Calculated properties

With DFT-r2SCAN, we obtain for Ru5Hf2MgB2 [P4/mbm] a density of states at the Fermi level with spin-orbit coupling of 0.79 per eV per atom and a cohesive energy including spin-orbit coupling of 6.21 eV/atom.

With DFT-r2SCAN, we obtain for Co2Hf3 [C2/m] a density of states at the Fermi level with spin-orbit coupling of 0.70 per eV per atom and a cohesive energy including spin-orbit coupling of 5.71 eV/atom.

With DFT-r2SCAN, we obtain for Ta2Hf3Ge3 [P63/mcm] a density of states at the Fermi level with spin-orbit coupling of 0.51 per eV per atom.

With r²SCAN+rVV10, we obtain for Ba6AsSe2I3 [C2/m] a density of states at the Fermi level with spin-orbit coupling of 0.39 per eV per atom.

Calculations on PtTeS [P3m1] with r²SCAN+rVV10 yield a density of states at the Fermi level with spin-orbit coupling of 0.22 per eV per atom.

With DFT-r2SCAN, we obtain for Sr2Au4In3Sn [P-4m2] a density of states at the Fermi level with spin-orbit coupling of 0.39 per eV per atom.

Calculations on AlIr2Sr2 [Immm] with DFT-r2SCAN yield a density of states at the Fermi level with spin-orbit coupling of 0.47 per eV per atom.

With DFT-r2SCAN, we obtain for SnAgMg14 [P4/mmm] a density of states at the Fermi level with spin-orbit coupling of 0.39 per eV per atom.

Calculations on Sn3Ca9N2 [P-3m1] with DFT-r2SCAN yield a density of states at the Fermi level with spin-orbit coupling of 0.44 per eV per atom.

With DFT-r2SCAN, we obtain for Hf2Ru5InB2 [P4/mbm] a density of states at the Fermi level with spin-orbit coupling of 0.63 per eV per atom.

With DFT-r2SCAN, we obtain for Bi2Ti5 [C2/m] a density of states at the Fermi level with spin-orbit coupling of 0.85 per eV per atom.

Calculations on Mn3TeS8 [R-3m] with r²SCAN+rVV10 yield a density of states at the Fermi level with spin-orbit coupling of 0.23 per eV per atom.